Simulation summary

r²SCAN+rVV10//rev-vdW-DF2 run on MoCl5/Mo(111) (remark: the same calculation in rev-vdW-DF2 missed its lab check on binding energies; some starts fell apart, so it may be short-lived) finished: harmonic ΔG_ads at 200 °C, 10 Pa = -6.07 eV, harmonic ΔG_ads at 300 °C, 10 Pa = -5.78 eV, harmonic ΔG_ads at 400 °C, 10 Pa = -5.49 eV
optB88-vdW//rev-vdW-DF2 run on N2O/Ru(0001) (remark: the same calculation in rev-vdW-DF2 missed its lab check on binding energies; some starts fell apart, so it may be short-lived) finished: harmonic ΔG_ads at 200 °C, 10 Pa = -0.04 eV, harmonic ΔG_ads at 300 °C, 10 Pa = 0.21 eV, harmonic ΔG_ads at 400 °C, 10 Pa = 0.47 eV
rev-vdW-DF2 run on MoF5 adsorbed on tetragonal MoSi2(110) with mixed Mo/Si termination (remark: this method missed its lab check on binding energies) finished: harmonic ΔG_ads at 200 °C, 10 Pa = -2.02 eV, harmonic ΔG_ads at 300 °C, 10 Pa = -1.72 eV, harmonic ΔG_ads at 400 °C, 10 Pa = -1.43 eV